Calculated properties

Formula; Space group; Theory; Result
Cs2PdCl4 (cesium tetrachloropalladate(II)); No. 123; HSE06; calculated band gap 3.36 eV
Mg3CuAg2; No. 123; r2SCAN; "permittivity at 633 nm (ε1) -14; permittivity at 633 nm (ε2) 23"
C22H18N4O2S2; No. 2; r2SCAN+rVV10; energy of formation -0.10 eV/atom
α-PtO2; P-3m1; r2SCAN+rVV10; "electrons per atom (filled shells, Pt 5d) 7.7; band centre from the valence band top (filled shells, Pt 5d) -3.77 eV; electrons per atom (filled shells, O 2p) 4.8; band centre from the valence band top (filled shells, O 2p) -4.32 eV"